First-principles data

formula & symmetry & theory & remark & highest optical phonon frequency at Γ [cm-1] \\
\hline
Ag$_{2}$ZnSiSSe$_{3}$ & Cm, monoclinic & r2SCAN meta-GGA & without LO-TO splitting & 466 \\